DFT results

formula	space group	system	functional	remark	result
L12 ScIr3	Pm-3m	Hf_Sc, 1 in 8	HSE06	-	substitution energy E_sub -0.8 eV
ScZn2BiO6	R3	Cu substituting for Zn (site 2 of 2), 1 in 8	HSE06	doubtful	calculated maximum bandgap in the neighbourhood of the Fermi energy 2.205 eV